HSE06 gives Co3 Cu1 Ta1 Ti1 in No. 160 a calculated VBM–CBM gap of 0.0 eV.

LDA predicts that S1 Sn1 in No. 11 (lattice fixed to that of SnSe) has a directionally averaged hole effective mass (harmonic mean) of 0.279 mₑ. In the lab, unstrained S1 Sn1 (orthorhombic, Pnma) shows a hole mass of 0.95 m_e (density-of-states).

PBEsol predicts that URuGa5 in P4/mmm (+2.4% shear strain between [110] and [001]) (remark: not the ground state) has a magnetic moment of 0.2 μ_B/atom.

rev-vdW-DF2 gives S2 Sb1 in No. 12 (biaxial ε$_∥$ = +3%, (001) plane) an electron effective mass of 0.48 mₑ.